First-principles data

Formula & Symmetry & Case & Method & Orientation-averaged phonon thermal conductivity at 300 K from the Boltzmann transport equation using r²SCAN and a modified mass for one element [W m-1 K-1] & Lattice thermal conductivity along the most conductive direction at 300 K (BTE, r2SCAN, atomic mass of one element changed) [W m-1 K-1] & Smallest principal component of the lattice thermal conductivity tensor at 300 K from the Boltzmann transport equation with r²SCAN and a modified mass for one element [W m-1 K-1] & Lattice thermal conductivity anisotropy κ$_{max}$/κ$_{min}$ at 300 K with one element's mass changed (BTE, r2SCAN) & Mean phonon thermal conductivity of the isotopically pure crystal at 300 K from the Boltzmann transport equation in r2SCAN, with the mass of one element altered [W m-1 K-1] & Mean phonon Γ/ω at 300 K (r2SCAN BTE, atomic mass of one species altered) [%] \\
\hline
K$_4$ZnAs$_2$ & #166 & temperature: 300, mass of: Zn, mass: 200.6 & Boltzmann equation in r2SCAN+rVV10, with Zn's mass set to 200.6 & 1.26 & 1.32 & 1.23 & 1.07 & 1.27 & 3.68 \\
indium gallium zinc oxide & #160 & temperature: 300, mass of: In, mass: 230.0 & Boltzmann equation in r2SCAN, with In's mass set to 230 & 19.52 & 21.44 & 15.68 & 1.37 & 19.80 & 1.40 \\
ZnIn$_2$SnP$_4$ & #121 & temperature: 300, mass of: Zn, mass: 115.0 & Boltzmann equation in r2SCAN+rVV10, with Zn's mass set to 115 & 31.99 & 32.01 & 31.95 & 1.00 & 34.14 & 0.35 \\
ilmenite sodium bismuthate & - & temperature: 300, mass of: Na, mass: 112.0 & Boltzmann equation in r2SCAN, with Na's mass set to 112 & 3.89 & 4.71 & 2.25 & 2.10 & 3.89 & 1.75 \\